reaction Ru(Me-amd)2(CO)2* → Ru(CH3NC(CH3)NCH2)(Me-amd)(CO)2* + H* on Ru(0001) precovered with 5.0 O per nm², 1.59 nm² cell, Me-amd: N,N'-dimethylacetamidinate by RPBE//rev-vdW-DF2 -> apparent activation barrier, referenced to the gas-phase reactant 1.34 eV, change in transition-state energy from the clean surface, with both energies relative to the gas 0.86 eV
the reaction MoO2Br2* → MoOBr2* + O* on Mo(110) precovered with 5.3 H per nm², 1.12 nm² cell by optB88-vdW//rev-vdW-DF2 (remark: the same calculation in rev-vdW-DF2 missed its lab check on clean surfaces' barriers; the barrier may be too high, as the path starts above the reactants' lowest state) -> apparent activation barrier, referenced to the gas-phase reactant -4.66 eV, change in transition-state energy from the clean surface, with both energies relative to the gas 0.36 eV
the reaction SiHF3* → SiHF2* + F* on Rh(211) by RPBE//rev-vdW-DF2 (remark: it probably has a faster way to split; DFT didn't follow the whole path) -> apparent activation barrier, referenced to the gas-phase reactant 0.99 eV